Calculated properties

compound  system  functional  remark  (+3/+2) charge transition level above the VBM of amorphous HfO2 [eV]
V_O + S near the interface of a-HfO2 on a-SiO2  a-HfO2 side of interface 1, d = 1.2 Å  HSE06  one site in one model; a metastable level; includes a wider rearrangement of the stack; this method missed its lab check  1.20